Relaxed structures from a DFT study of the reaction O-GaMe2* + tBuOH → O-GaMe(OtBu)* + CH4 (co-reactant's ligand exchange; following O-H* + GaMe3 → O-GaMe2* + CH4; the grafted Ga is bonded to one O and one OH of the surface) on α-cristobalite SiO2(101) with 4.9 single silanols per nm²

They can include metastable forms, forms that only their symmetry keeps from distorting, and reference structures, such as a clean host or a free molecule. Many lattices were held, and may come from another functional. Learned potentials proposed many of the starting structures, and made any amorphous part.

A slab (6 C, 1 Ga, 31 H, 65 O and 32 Si atoms), relaxed in r2SCAN+rVV10 with the first 40 atoms held:
135
Lattice="12.8567 0 0 -2.0524 12.6918 0 0 0 25" pbc="T T F"
H 7.08 2.814 6
H 3.353 5.987 6
H -0.375 9.16 6
H 8.755 12.333 6
H 1.73 0.184 6.474
H 10.859 3.357 6.474
H 7.132 6.53 6.474
H 3.405 9.703 6.474
O 5.86 1.102 7.332
O 2.133 4.275 7.332
O 11.262 7.448 7.332
O 7.535 10.621 7.332
Si 6.589 2.542 7.355
Si 2.862 5.715 7.355
Si -0.866 8.888 7.355
Si 8.264 12.061 7.355
Si 2.254 0.294 7.843
O 9.266 0.518 7.774
Si 11.383 3.467 7.843
O 5.539 3.691 7.774
Si 7.656 6.64 7.843
O 1.812 6.864 7.774
Si 3.929 9.813 7.843
O 10.942 10.037 7.774
O 0 2.816 7.898
O 9.129 5.989 7.898
O 5.402 9.162 7.898
O 1.675 12.335 7.898
Si 5.232 0.017 8.345
O 2.383 1.84 8.29
Si 1.505 3.19 8.345
O 11.512 5.013 8.29
Si 10.634 6.363 8.345
O 7.785 8.186 8.29
Si 6.907 9.536 8.345
O 4.058 11.358 8.29
O 7.806 2.577 8.414
O 4.078 5.75 8.414
O 0.351 8.923 8.414
O 9.48 12.096 8.414
Si 9.108 1.72 8.851
O 10.409 2.677 8.867
Si 5.379 4.894 8.854
O 6.683 5.849 8.866
Si 1.65 8.066 8.857
O 2.956 9.017 8.866
Si 10.775 11.237 8.851
O -0.775 12.189 8.868
O 5.247 0.648 9.831
O 1.536 3.819 9.831
O 10.667 7.004 9.823
O 6.932 10.18 9.824
O 10.521 10.661 10.337
O 8.927 1.151 10.355
O 5.198 4.333 10.359
O 1.453 7.498 10.358
O 0.102 2.127 11.241
O 9.21 5.323 11.218
O 5.482 8.497 11.223
O 1.76 11.655 11.241
Si 4.579 0.383 11.278
Si 0.872 3.553 11.273
Si 9.992 6.742 11.257
Si 6.27 9.912 11.263
O 3.578 1.603 11.628
O -0.159 4.752 11.607
O 8.962 7.938 11.593
O 5.244 11.111 11.616
Si 9.414 1.36 11.885
Si 5.668 4.539 11.896
Si 1.919 7.708 11.899
Si 11.059 10.824 11.856
O -0.334 10.176 11.98
O 10.879 0.743 12.139
O 3.397 7.094 12.13
O 7.142 3.933 12.153
O 9.52 2.922 12.281
O 5.774 6.102 12.298
O 2.029 9.258 12.317
O -1.669 12.383 12.268
O 5.766 0.425 12.388
Si 12.437 1.084 12.378
O 2.023 3.576 12.411
Si 8.692 4.304 12.374
O 11.145 6.75 12.392
Si 4.937 7.482 12.374
O 7.429 9.932 12.39
Si 1.173 10.642 12.389
Si -0.387 5.886 12.743
Si 8.745 9.058 12.745
Si 5.042 12.266 12.727
O 8.355 0.577 12.829
Si 3.357 2.732 12.771
O 4.624 3.741 12.838
O 0.88 6.885 12.836
O 10.024 10.043 12.835
O -0.186 1.766 13.842
O 8.93 5.01 13.829
O 5.144 8.213 13.822
O 1.28 11.369 13.785
H 9.847 4.984 14.145
H 0.708 1.667 14.202
O 3.054 2.062 14.217
O -0.743 5.163 14.163
H 6.053 8.205 14.158
O 8.396 8.323 14.158
H 4.759 10.613 14.211
O 4.802 11.58 14.2
H -0.375 4.282 14.302
H 8.7 7.412 14.259
H 3.633 1.339 14.523
H 3.396 12.396 14.996
H 7.089 1.44 15.338
H 5.719 2.574 15.288
O 4.748 0.131 15.545
Ga 1.214 11.283 15.635
H -1.253 11.817 15.71
H 1.76 8.82 15.817
C 6.311 1.922 15.937
H 3.242 9.753 16.01
H 1.73 0.577 16.096
C 2.184 9.714 16.285
C -0.393 12.193 16.272
C 5.428 0.889 16.62
H 6.806 2.544 16.687
H 3.718 2.2 16.8
H 4.947 12.111 16.849
H -0.585 12.032 17.335
C 4.324 1.542 17.428
H 2.116 9.592 17.369
C 4.188 12.609 17.458
H 3.673 0.791 17.881
H 3.543 11.849 17.907
H 4.765 2.139 18.229
H 6.748 0.456 18.262

A slab (6 C, 1 Ga, 31 H, 65 O and 32 Si atoms), relaxed in r2SCAN+rVV10 with the first 40 atoms held:
135
Lattice="12.8567 0 0 -2.0524 12.6918 0 0 0 25" pbc="T T F"
H 7.08 2.814 6
H 3.353 5.987 6
H -0.375 9.16 6
H 8.755 12.333 6
H 1.73 0.184 6.474
H 10.859 3.357 6.474
H 7.132 6.53 6.474
H 3.405 9.703 6.474
O 5.86 1.102 7.332
O 2.133 4.275 7.332
O 11.262 7.448 7.332
O 7.535 10.621 7.332
Si 6.589 2.542 7.355
Si 2.862 5.715 7.355
Si -0.866 8.888 7.355
Si 8.264 12.061 7.355
Si 2.254 0.294 7.843
O 9.266 0.518 7.774
Si 11.383 3.467 7.843
O 5.539 3.691 7.774
Si 7.656 6.64 7.843
O 1.812 6.864 7.774
Si 3.929 9.813 7.843
O 10.942 10.037 7.774
O 0 2.816 7.898
O 9.129 5.989 7.898
O 5.402 9.162 7.898
O 1.675 12.335 7.898
Si 5.232 0.017 8.345
O 2.383 1.84 8.29
Si 1.505 3.19 8.345
O 11.512 5.013 8.29
Si 10.634 6.363 8.345
O 7.785 8.186 8.29
Si 6.907 9.536 8.345
O 4.058 11.358 8.29
O 7.806 2.577 8.414
O 4.078 5.75 8.414
O 0.351 8.923 8.414
O 9.48 12.096 8.414
Si 5.379 4.891 8.85
Si 10.774 11.238 8.846
Si 9.109 1.72 8.853
O 10.409 2.678 8.865
O 6.68 5.85 8.866
Si 1.65 8.065 8.856
O 2.955 9.019 8.867
O -0.773 12.187 8.869
O 5.249 0.651 9.826
O 1.55 3.825 9.829
O 10.681 7.013 9.819
O 6.899 10.169 9.836
O 5.2 4.289 10.338
O 10.503 10.663 10.329
O 8.947 1.15 10.356
O 1.46 7.495 10.358
O 0.146 2.111 11.23
O 9.222 5.329 11.197
Si 4.618 0.398 11.287
Si 0.899 3.545 11.273
Si 10.01 6.743 11.253
O 5.489 8.54 11.33
Si 6.287 9.95 11.314
O 1.817 11.655 11.286
O 3.581 1.595 11.627
O -0.142 4.732 11.618
O 8.987 7.938 11.6
O 5.304 11.164 11.71
Si 11.078 10.816 11.831
Si 9.449 1.372 11.881
Si 5.698 4.512 11.862
Si 1.945 7.68 11.895
O -0.309 10.163 11.889
O 10.916 0.743 12.129
O 7.172 3.899 12.109
O 3.416 7.055 12.114
O 9.582 2.942 12.249
O 5.811 6.081 12.208
Si 8.713 4.298 12.345
O 2.045 9.231 12.327
O -1.631 12.37 12.259
O 5.802 0.485 12.38
Si 12.473 1.073 12.364
O 2.044 3.566 12.418
O 11.168 6.738 12.384
Si 4.957 7.441 12.399
O 7.491 9.949 12.398
Si 1.182 10.602 12.35
Si -0.37 5.873 12.745
Si 3.389 2.73 12.768
O 4.658 3.732 12.827
O 0.9 6.868 12.839
Si 8.789 9.058 12.756
O 10.082 10.03 12.84
Si 5.065 12.33 12.813
O 8.399 0.631 12.851
O -0.138 1.75 13.833
O 8.922 5.009 13.805
O 1.171 11.274 13.792
O 5.113 7.993 13.916
H 0.789 1.766 14.118
H 9.831 4.983 14.14
O 3.096 2.062 14.221
O -0.719 5.161 14.174
H 8.674 7.382 14.225
H 5.993 8.276 14.195
O 8.484 8.328 14.18
H -0.386 4.264 14.296
O 4.8 11.717 14.284
H 3.765 1.444 14.588
H 4.029 12.13 14.732
H 1.791 8.846 15.359
H 3.216 9.951 15.399
Ga 1.306 11.58 15.529
O 4.663 0.165 15.554
H 5.683 2.575 15.587
H 6.992 1.384 15.712
H 3.408 8.268 15.778
C 2.714 9.103 15.881
C 6.172 1.86 16.255
H -0.442 10.098 16.537
C 5.175 0.82 16.751
H 3.512 2.204 16.843
C -0.005 11.052 16.835
H 2.522 9.293 16.937
H -0.795 11.807 16.859
H 6.594 2.414 17.098
H 4.595 11.957 17.064
C 4.024 1.489 17.492
C 3.807 12.469 17.623
H 3.298 0.749 17.843
H 0.429 10.963 17.83
H 3.085 11.723 17.974
H 4.398 2.027 18.367
H 6.308 0.245 18.503

A slab (6 C, 1 Ga, 31 H, 65 O and 32 Si atoms), relaxed in r2SCAN+rVV10 with the first 40 atoms held:
135
Lattice="12.8567 0 0 -2.0524 12.6918 0 0 0 25" pbc="T T F"
H 7.08 2.814 6
H 3.353 5.987 6
H -0.375 9.16 6
H 8.755 12.333 6
H 1.73 0.184 6.474
H 10.859 3.357 6.474
H 7.132 6.53 6.474
H 3.405 9.703 6.474
O 5.86 1.102 7.332
O 2.133 4.275 7.332
O 11.262 7.448 7.332
O 7.535 10.621 7.332
Si 6.589 2.542 7.355
Si 2.862 5.715 7.355
Si -0.866 8.888 7.355
Si 8.264 12.061 7.355
Si 2.254 0.295 7.843
O 9.267 0.518 7.774
Si 11.383 3.467 7.843
O 5.539 3.691 7.774
Si 7.656 6.64 7.843
O 1.812 6.864 7.774
Si 3.929 9.813 7.843
O 10.941 10.037 7.774
O 0 2.816 7.898
O 9.129 5.989 7.898
O 5.402 9.162 7.898
O 1.675 12.335 7.898
Si 5.232 0.017 8.345
O 2.383 1.84 8.29
Si 1.505 3.19 8.345
O 11.512 5.013 8.29
Si 10.634 6.363 8.345
O 7.785 8.186 8.29
Si 6.907 9.536 8.345
O 4.058 11.358 8.29
O 7.806 2.577 8.414
O 4.078 5.75 8.414
O 0.351 8.923 8.414
O 9.481 12.096 8.414
Si 9.106 1.72 8.854
O 10.408 2.675 8.865
Si 5.376 4.89 8.854
O 6.68 5.847 8.867
Si 1.649 8.068 8.854
O 2.959 9.015 8.867
Si 10.784 11.239 8.852
O -0.774 12.198 8.864
O 5.27 0.664 9.819
O 1.531 3.84 9.818
O 10.64 7.006 9.827
O 6.915 10.156 9.834
O 5.173 4.306 10.348
O 8.924 1.153 10.36
O 1.421 7.518 10.356
O 10.612 10.665 10.353
O 0.063 2.173 11.22
O 9.185 5.336 11.234
O 1.79 11.646 11.201
Si 4.585 0.388 11.25
Si 0.854 3.588 11.253
Si 9.977 6.75 11.271
O 5.481 8.51 11.312
Si 6.27 9.923 11.291
O 3.551 1.589 11.568
O -0.162 4.796 11.585
O 8.955 7.95 11.637
O 5.259 11.142 11.617
Si 9.401 1.37 11.893
Si 5.639 4.501 11.888
Si 1.91 7.709 11.888
Si -1.741 10.885 11.88
O 7.118 3.897 12.122
O 3.375 7.054 12.072
O -0.274 10.282 12.134
O 10.87 0.761 12.157
O 9.504 2.933 12.284
O 5.752 6.065 12.272
O 2.065 9.255 12.325
O -1.654 12.455 12.255
O 5.751 0.44 12.38
Si 12.422 1.138 12.371
O 2.015 3.596 12.379
Si 8.654 4.304 12.374
O 11.139 6.763 12.394
Si 4.91 7.435 12.393
O 7.459 9.973 12.388
Si 1.276 10.679 12.423
Si 3.319 2.701 12.725
Si -0.393 5.904 12.747
Si 5.02 12.283 12.737
O 8.353 0.574 12.845
O 4.597 3.691 12.829
O 0.868 6.912 12.842
Si 8.784 9.113 12.751
O 10.054 10.104 12.823
O -0.191 1.834 13.829
O 8.836 5.01 13.833
O 1.567 11.443 13.794
O 5.161 8.011 13.888
H 0.729 1.808 14.138
O 2.94 1.946 14.119
H 3.268 1.04 14.221
H 9.742 5.045 14.172
O -0.728 5.159 14.156
O 8.556 8.478 14.238
O 4.704 11.57 14.18
H -0.419 4.249 14.258
H 8.363 7.534 14.283
H 4.46 8.475 14.358
H 5.456 11.046 14.652
H 7.88 12.444 14.78
H 7.011 9.609 14.996
H 9.052 11.13 15.014
H 2.642 8.768 15.094
Ga 2.832 11.334 15.182
O 6.479 10.282 15.458
C 8.372 11.816 15.527
H 5.202 1.156 15.596
C 2.988 9.495 15.836
C 4.843 0.313 16.193
H 4.006 9.256 16.16
H 8.974 12.461 16.172
H 7.986 0.007 16.379
C 7.343 11.054 16.351
H 3.831 0.548 16.534
H 2.343 9.371 16.71
H 8.636 9.374 16.767
H 5.481 0.234 17.077
C 6.408 12.005 17.078
C 8.007 10.082 17.313
H 5.628 11.445 17.602
H 6.965 12.591 17.811
H 7.253 9.525 17.874
H 8.639 10.624 18.021

A slab (6 C, 1 Ga, 31 H, 65 O and 32 Si atoms), relaxed in r2SCAN+rVV10 with the first 40 atoms held:
135
Lattice="12.8567 0 0 -2.0524 12.6918 0 0 0 25" pbc="T T F"
H 7.08 2.814 6
H 3.353 5.987 6
H -0.375 9.16 6
H 8.755 12.333 6
H 1.73 0.184 6.474
H 10.859 3.357 6.474
H 7.132 6.53 6.474
H 3.405 9.703 6.474
O 5.86 1.102 7.332
O 2.133 4.275 7.332
O 11.262 7.448 7.332
O 7.535 10.621 7.332
Si 6.589 2.542 7.355
Si 2.862 5.715 7.355
Si -0.866 8.888 7.355
Si 8.264 12.061 7.355
Si 2.254 0.295 7.843
O 9.267 0.518 7.774
Si 11.383 3.467 7.843
O 5.539 3.691 7.774
Si 7.656 6.64 7.843
O 1.812 6.864 7.774
Si 3.929 9.813 7.843
O 10.941 10.037 7.774
O 0 2.816 7.898
O 9.129 5.989 7.898
O 5.402 9.162 7.898
O 1.675 12.335 7.898
Si 5.232 0.017 8.345
O 2.383 1.84 8.29
Si 1.505 3.19 8.345
O 11.512 5.013 8.29
Si 10.634 6.363 8.345
O 7.785 8.186 8.29
Si 6.907 9.536 8.345
O 4.058 11.358 8.29
O 7.806 2.577 8.414
O 4.078 5.75 8.414
O 0.351 8.923 8.414
O 9.481 12.096 8.414
Si 9.107 1.72 8.851
O 10.409 2.676 8.866
Si 5.379 4.894 8.853
O 6.682 5.849 8.865
Si 1.65 8.066 8.857
O 2.957 9.017 8.865
Si 10.776 11.237 8.852
O -0.775 12.19 8.867
O 5.244 0.644 9.832
O 1.536 3.823 9.828
O 10.667 7.004 9.823
O 6.934 10.179 9.823
O 10.528 10.662 10.339
O 8.925 1.15 10.354
O 5.197 4.335 10.359
O 1.453 7.497 10.357
O 0.107 2.126 11.235
O 9.209 5.325 11.218
O 5.478 8.499 11.22
Si 4.58 0.386 11.283
Si 0.871 3.556 11.268
Si 9.993 6.744 11.257
Si 6.269 9.913 11.261
O 1.757 11.661 11.26
O 3.583 1.611 11.628
O -0.164 4.752 11.6
O 8.964 7.94 11.594
O 5.245 11.115 11.607
Si 9.416 1.361 11.883
Si 5.668 4.544 11.896
Si 1.918 7.706 11.898
Si 11.061 10.826 11.86
O -0.333 10.179 11.993
O 10.882 0.746 12.132
O 3.397 7.092 12.125
O 7.141 3.934 12.152
O 9.519 2.923 12.278
O 5.777 6.107 12.297
O 2.03 9.256 12.313
O -1.667 12.386 12.271
O 5.772 0.428 12.389
Si 12.44 1.088 12.374
O 2.023 3.584 12.405
Si 8.691 4.305 12.373
O 11.146 6.75 12.392
Si 4.936 7.484 12.37
O 7.426 9.931 12.39
Si 1.175 10.64 12.404
Si -0.388 5.883 12.741
Si 8.743 9.06 12.745
Si 5.047 12.265 12.723
O 8.36 0.574 12.828
Si 3.356 2.74 12.768
O 4.622 3.749 12.838
O 0.88 6.88 12.833
O 10.02 10.047 12.835
O -0.186 1.778 13.836
O 8.928 5.009 13.829
O 5.14 8.219 13.818
O 1.291 11.351 13.807
H 9.844 4.982 14.148
H 0.706 1.68 14.2
O 3.047 2.071 14.214
O -0.741 5.154 14.159
H 6.048 8.211 14.156
O 8.393 8.328 14.16
H 4.763 10.606 14.201
O 4.81 11.573 14.193
H -0.385 4.267 14.292
H 8.703 7.419 14.267
H 3.632 1.357 14.526
H 3.398 12.413 14.979
H 7.091 1.482 15.234
H 5.712 2.606 15.21
O 4.765 0.162 15.534
H -1.231 11.962 15.647
Ga 1.216 11.327 15.659
C 6.328 1.969 15.85
H 3.172 9.698 15.966
H 1.625 8.867 16.112
H 1.785 0.66 16.161
C -0.384 12.271 16.267
C 2.165 9.78 16.383
C 5.474 0.941 16.577
H 6.844 2.605 16.574
H 3.762 2.245 16.793
H 5.006 12.174 16.777
H -0.629 12.054 17.309
C 4.392 1.6 17.41
C 4.267 12.679 17.403
H 2.242 9.811 17.472
H 3.762 0.852 17.897
H 3.643 11.926 17.89
H 6.853 0.545 18.177
H 4.857 2.212 18.185

A slab (6 C, 1 Ga, 31 H, 65 O and 32 Si atoms), relaxed in r2SCAN+rVV10 with the first 40 atoms held:
135
Lattice="12.8567 0 0 -2.0524 12.6918 0 0 0 25" pbc="T T F"
H 7.08 2.814 6
H 3.353 5.987 6
H -0.375 9.16 6
H 8.755 12.333 6
H 1.73 0.184 6.474
H 10.859 3.357 6.474
H 7.132 6.53 6.474
H 3.405 9.703 6.474
O 5.86 1.102 7.332
O 2.133 4.275 7.332
O 11.262 7.448 7.332
O 7.535 10.621 7.332
Si 6.589 2.542 7.355
Si 2.862 5.715 7.355
Si -0.866 8.888 7.355
Si 8.264 12.061 7.355
Si 2.254 0.295 7.843
O 9.267 0.518 7.774
Si 11.383 3.467 7.843
O 5.539 3.691 7.774
Si 7.656 6.64 7.843
O 1.812 6.864 7.774
Si 3.929 9.813 7.843
O 10.941 10.037 7.774
O 0 2.816 7.898
O 9.129 5.989 7.898
O 5.402 9.162 7.898
O 1.675 12.335 7.898
Si 5.232 0.017 8.345
O 2.383 1.84 8.29
Si 1.505 3.19 8.345
O 11.512 5.013 8.29
Si 10.634 6.363 8.345
O 7.785 8.186 8.29
Si 6.907 9.536 8.345
O 4.058 11.358 8.29
O 7.806 2.577 8.414
O 4.078 5.75 8.414
O 0.351 8.923 8.414
O 9.481 12.096 8.414
Si 9.106 1.72 8.852
O 10.408 2.676 8.866
Si 5.377 4.89 8.853
O 6.679 5.848 8.866
Si 1.65 8.067 8.857
O 2.958 9.015 8.865
Si 10.783 11.239 8.852
O -0.775 12.198 8.865
O 5.265 0.666 9.818
O 1.524 3.841 9.818
O 10.646 7.005 9.827
O 6.908 10.167 9.831
O 5.182 4.295 10.344
O 8.923 1.15 10.356
O 1.435 7.513 10.358
O 10.603 10.665 10.353
Si 4.57 0.402 11.247
O 0.053 2.182 11.228
O 9.168 5.351 11.232
O 1.762 11.667 11.202
Si 0.844 3.598 11.254
Si 9.971 6.758 11.265
O 5.467 8.526 11.296
Si 6.245 9.944 11.281
O 3.543 1.613 11.555
O -0.173 4.808 11.582
O 8.954 7.967 11.615
O 5.24 11.164 11.614
Si 9.393 1.375 11.889
Si 5.639 4.501 11.885
Si 1.912 7.725 11.896
Si -1.754 10.887 11.881
O 7.118 3.907 12.146
O 3.378 7.08 12.103
O -0.29 10.284 12.141
O 10.86 0.766 12.164
O 5.753 6.071 12.245
O 9.506 2.941 12.267
O 2.05 9.275 12.306
O -1.672 12.456 12.256
O 5.732 0.456 12.381
Si 12.413 1.143 12.377
O 2.005 3.614 12.38
Si 8.658 4.311 12.375
O 11.122 6.774 12.401
Si 4.918 7.447 12.386
O 7.435 9.993 12.383
Si 1.261 10.693 12.425
Si 3.309 2.715 12.72
Si -0.401 5.918 12.742
Si 8.756 9.127 12.722
Si 5.001 12.302 12.741
O 8.336 0.593 12.84
O 4.59 3.703 12.829
O 0.858 6.926 12.838
O 10.038 10.099 12.824
O -0.194 1.833 13.836
O 8.887 5.008 13.835
O 1.544 11.458 13.794
O 5.097 8.055 13.879
H 0.73 1.808 14.137
O 2.924 1.957 14.109
H 3.269 1.058 14.225
H 9.798 4.974 14.162
O -0.746 5.173 14.151
O 8.409 8.465 14.184
O 4.69 11.604 14.19
H -0.39 4.285 14.279
H 5.963 7.96 14.289
H 8.753 7.582 14.367
H 5.441 11.113 14.664
H 7.916 12.613 14.729
H 9.113 11.332 15.003
H 2.797 8.784 15.093
H 7.171 9.795 15.07
Ga 2.786 11.335 15.209
O 6.59 10.438 15.509
C 8.429 12.029 15.497
H 5.169 1.175 15.555
C 2.967 9.519 15.881
H 11.083 0.02 16.103
C 4.812 0.346 16.173
H 8.005 0.181 16.295
H 3.966 9.35 16.289
C 7.423 11.286 16.363
H 3.806 0.594 16.524
H 2.236 9.352 16.678
H 8.765 9.669 16.869
C 6.455 12.243 17.034
H 5.46 0.283 17.051
C 8.115 10.389 17.376
H 5.698 11.689 17.594
H 9.045 0.202 17.727
H 7.38 9.841 17.97
H 8.735 10.984 18.052

A slab (6 C, 1 Ga, 31 H, 65 O and 32 Si atoms), relaxed in r2SCAN+rVV10 with the first 40 atoms held:
135
Lattice="12.8567 0 0 -2.0524 12.6918 0 0 0 25" pbc="T T F"
H 7.08 2.814 6
H 3.353 5.987 6
H -0.375 9.16 6
H 8.755 12.333 6
H 1.73 0.184 6.474
H 10.859 3.357 6.474
H 7.132 6.53 6.474
H 3.405 9.703 6.474
O 5.86 1.102 7.332
O 2.133 4.275 7.332
O 11.262 7.448 7.332
O 7.535 10.621 7.332
Si 6.589 2.542 7.355
Si 2.862 5.715 7.355
Si -0.866 8.888 7.355
Si 8.264 12.061 7.355
Si 2.254 0.294 7.843
O 9.266 0.518 7.774
Si 11.383 3.467 7.843
O 5.539 3.691 7.774
Si 7.656 6.64 7.843
O 1.812 6.864 7.774
Si 3.929 9.813 7.843
O 10.942 10.037 7.774
O 0 2.816 7.898
O 9.129 5.989 7.898
O 5.402 9.162 7.898
O 1.675 12.335 7.898
Si 5.232 0.017 8.345
O 2.383 1.84 8.29
Si 1.505 3.19 8.345
O 11.512 5.013 8.29
Si 10.634 6.363 8.345
O 7.785 8.186 8.29
Si 6.907 9.536 8.345
O 4.058 11.358 8.29
O 7.806 2.577 8.414
O 4.078 5.75 8.414
O 0.351 8.923 8.414
O 9.48 12.096 8.414
Si 9.106 1.719 8.852
O 10.408 2.676 8.867
Si 5.378 4.891 8.853
O 6.68 5.849 8.867
Si 1.65 8.067 8.855
O 2.958 9.015 8.866
Si 10.784 11.239 8.852
O -0.776 12.199 8.865
O 5.26 0.669 9.819
O 1.524 3.846 9.816
O 10.642 7.005 9.828
O 6.914 10.168 9.83
O 5.189 4.3 10.347
O 8.928 1.14 10.353
O 1.431 7.507 10.354
O 10.61 10.659 10.35
O 0.051 2.197 11.234
O 1.764 11.675 11.21
Si 4.572 0.409 11.254
Si 0.844 3.61 11.253
O 9.171 5.362 11.254
Si 9.974 6.769 11.272
O 5.472 8.531 11.297
Si 6.25 9.948 11.28
O 3.55 1.621 11.577
O -0.169 4.823 11.581
O 8.963 7.982 11.625
O 5.244 11.169 11.606
Si 9.403 1.37 11.884
Si 5.65 4.508 11.886
Si 1.922 7.722 11.885
Si -1.739 10.89 11.875
O 3.387 7.072 12.08
O -0.28 10.281 12.142
O 10.87 0.761 12.164
O 9.515 2.938 12.248
O 7.124 3.907 12.154
O 5.767 6.077 12.249
O -1.652 12.463 12.231
O 2.067 9.273 12.285
O 5.741 0.461 12.382
Si 12.423 1.142 12.373
O 2.008 3.63 12.375
Si 8.667 4.306 12.384
O 11.131 6.79 12.404
Si 4.922 7.447 12.381
O 7.438 10.003 12.385
Si 1.273 10.686 12.426
Si 3.312 2.738 12.727
Si -0.393 5.933 12.742
Si 8.764 9.148 12.726
Si 5.01 12.305 12.736
O 8.347 0.592 12.84
O 4.597 3.72 12.832
O 0.871 6.932 12.84
O 10.047 10.118 12.823
O -0.182 1.812 13.84
O 1.564 11.425 13.803
O 8.9 4.968 13.856
O 5.083 8.062 13.874
H 0.744 1.795 14.134
O 2.911 2.016 14.13
H 9.818 4.949 14.167
O -0.746 5.191 14.152
O 8.417 8.505 14.197
O 4.703 11.6 14.182
H 3.33 1.168 14.334
H -0.352 4.324 14.308
H 5.911 7.895 14.333
H 8.855 7.684 14.445
H 5.456 11.107 14.657
H 7.977 12.577 14.735
H 2.87 8.794 15.137
H 7.173 9.796 15.057
H 9.144 11.279 15.06
Ga 2.821 11.342 15.2
H 5.215 1.19 15.507
O 6.589 10.435 15.499
C 8.456 11.993 15.524
C 3 9.543 15.92
C 4.836 0.375 16.131
H 9.049 12.673 16.141
H 8.039 0.208 16.248
H 3.984 9.391 16.37
C 7.412 11.276 16.367
H 3.827 0.638 16.463
H 2.238 9.381 16.688
H 8.708 9.638 16.927
H 5.466 0.33 17.022
C 6.443 12.256 17.004
C 8.058 10.375 17.408
H 5.651 11.72 17.532
H 9.022 0.2 17.719
H 7.293 9.846 17.983
H 8.668 10.964 18.097

A slab (2 C, 1 Ga, 21 H, 64 O and 32 Si atoms), relaxed in r2SCAN+rVV10 with the first 40 atoms held:
120
Lattice="12.8567 0 0 -2.0524 12.6918 0 0 0 25" pbc="T T F"
H 7.08 2.814 6
H 3.353 5.987 6
H -0.375 9.16 6
H 8.755 12.333 6
H 1.73 0.184 6.474
H 10.859 3.357 6.474
H 7.132 6.53 6.474
H 3.405 9.703 6.474
O 5.86 1.102 7.332
O 2.133 4.275 7.332
O 11.262 7.448 7.332
O 7.535 10.621 7.332
Si 6.589 2.542 7.355
Si 2.862 5.715 7.355
Si -0.866 8.888 7.355
Si 8.264 12.061 7.355
Si 2.254 0.294 7.843
O 9.266 0.518 7.774
Si 11.383 3.467 7.843
O 5.539 3.691 7.774
Si 7.656 6.64 7.843
O 1.812 6.864 7.774
Si 3.929 9.813 7.843
O 10.942 10.037 7.774
O 0 2.816 7.898
O 9.129 5.989 7.898
O 5.402 9.162 7.898
O 1.675 12.335 7.898
Si 5.232 0.017 8.345
O 2.383 1.84 8.29
Si 1.505 3.19 8.345
O 11.512 5.013 8.29
Si 10.634 6.363 8.345
O 7.785 8.186 8.29
Si 6.907 9.536 8.345
O 4.058 11.358 8.29
O 7.806 2.577 8.414
O 4.078 5.75 8.414
O 0.351 8.923 8.414
O 9.48 12.096 8.414
Si 9.105 1.718 8.855
O 10.408 2.674 8.868
Si 5.377 4.893 8.858
O 6.682 5.846 8.868
Si 1.651 8.069 8.858
O 2.958 9.018 8.865
Si 10.78 11.238 8.855
O -0.775 12.196 8.866
O 5.262 0.656 9.824
O 1.516 3.835 9.822
O 10.643 6.996 9.829
O 6.948 10.183 9.818
O 8.906 1.147 10.358
O 5.175 4.34 10.367
O 1.457 7.532 10.372
O 10.577 10.667 10.352
Si 4.547 0.404 11.245
O 0.022 2.191 11.232
O 9.169 5.34 11.249
O 5.47 8.493 11.192
Si 6.247 9.916 11.236
O 1.703 11.689 11.203
Si 0.825 3.601 11.256
Si 9.958 6.759 11.265
O 3.55 1.637 11.549
O 5.206 11.118 11.536
O -0.178 4.825 11.58
O 8.939 7.972 11.587
Si 9.354 1.35 11.903
Si 5.611 4.538 11.917
Si 1.894 7.765 11.918
Si 11.044 10.885 11.891
O 10.829 0.765 12.174
O 7.089 3.95 12.18
O 3.371 7.164 12.181
O -0.347 10.283 12.15
O 9.437 2.912 12.297
O 5.71 6.101 12.321
O 2.006 9.319 12.332
O -1.71 12.457 12.256
O 5.713 0.416 12.383
Si 12.381 1.148 12.381
O 1.983 3.612 12.386
Si 8.641 4.313 12.398
O 11.109 6.787 12.402
Si 4.927 7.509 12.373
O 7.382 9.957 12.387
Si 1.191 10.725 12.43
Si 3.293 2.722 12.726
Si -0.414 5.933 12.742
Si 8.713 9.097 12.735
Si 4.976 12.231 12.683
O 8.301 0.521 12.828
O 4.561 3.725 12.845
O 0.843 6.946 12.841
O 9.975 10.1 12.828
O -0.221 1.843 13.834
O 5.207 8.281 13.791
O 1.453 11.512 13.795
O 8.893 5.008 13.853
H 0.696 1.803 14.148
O 2.919 1.933 14.1
H 6.116 8.206 14.125
O 8.351 8.368 14.148
H 4.938 10.459 14.074
O 4.642 11.388 14.076
H 3.202 1.005 14.153
H 9.807 4.973 14.173
O -0.76 5.19 14.15
H -0.385 4.313 14.298
H 8.724 7.492 14.303
H 2.854 8.819 15.007
Ga 2.707 11.361 15.193
H 5.308 1.164 15.336
C 2.813 9.528 15.835
C 4.988 0.402 16.051
H 1.92 9.306 16.427
H 4.064 0.752 16.518
H 3.687 9.368 16.472
H 5.751 0.325 16.829
